| Formula | Symmetry | System | Theory | Remark | Isotropic component of the germanium-73 hyperfine tensor [MHz] | ⁷³Ge dipolar hyperfine constant T (A∥ = a_iso + 2T) [MHz] |
|---|---|---|---|---|---|---|
| diamond-cubic Ge | Fd-3m | interstitial C, at the measured lattice, charge +1, spin 1/2, about C2v symmetry, nucleus: Ge with 4 Ge at 2.44 to 2.45 Å, 7.31 Å from the atom with the most spin, mean of 4 alike | DFT-HSE06 | the isotropic part lacks core polarization | -1.32 | -0.23 |
| α-quartz germanium(IV) oxide | - | H_i–V_Ge center, charge 0, spin 1/2, about C1 symmetry, nucleus: Ge with 4 O at 1.73 to 1.78 Å, 1.78 Å from the atom with the most spin | DD-PBE0 on HSE06 geometries | the isotropic part lacks core polarization | 24.9 | 0.56 |